Calculated properties

- monoclinic LuBiO4 in C2/c, No. 15, neutral He_i defect, 24-atom cell: hybrid DFT (HSE06) theoretical largest spacing between adjacent energy levels near the Fermi level 3.167 eV, theoretical energy separation between the highest filled and lowest empty states 2.299 eV
- trigonal SbTeBr in P3m1, No. 156, 2D sheet, 1 layer: r2SCAN+D3(BJ) cleavage energy E_cl 0.29 J/m²
- orthorhombic ordered Ga0.5Al0.5P0.25As0.75 in Amm2, No. 38, Sn_Al defect (next to 2 As and 2 P), 1 in 8: hybrid DFT (HSE06) theoretical largest spacing between adjacent energy levels near the Fermi level 1.626 eV, theoretical energy separation between the highest filled and lowest empty states 0.000 eV
- Ga3AlAs4 in R3m: r2SCAN0 theoretical largest spacing between adjacent energy levels near the Fermi level 2.406 eV, theoretical energy separation between the highest filled and lowest empty states 2.406 eV [experimental value: Ga0.75Al0.25As (alloy, F-43m): band gap = 1.81 eV (film, 300 K, direct, reflectivity)]
- Sc4Pt2AuAg in R-3m: SOGGA electronic DOS in a window of about ±0.4 eV centered on the Fermi energy 0.751 states/eV per atom
- tetragonal In4Ga2P3As3 in P-4m2, No. 115: hybrid DFT (HSE06) theoretical largest spacing between adjacent energy levels near the Fermi level 1.059 eV, theoretical energy separation between the highest filled and lowest empty states 1.059 eV
- CoIn8 in P31m, neutral In vacancy (next to 2 Co and 8 In), 27-atom cell, In-rich: DFT-LDA (remark: doubtful: it includes the strain energy of another functional's geometry) formation enthalpy 1.02 eV
- monoclinic ordered In0.25Ga0.75As0.5Sb0.5 in C2, No. 5, Al_In defect, 1 in 4: MACE-MPA-0 (machine-learned potential) substitution energy -0.28 eV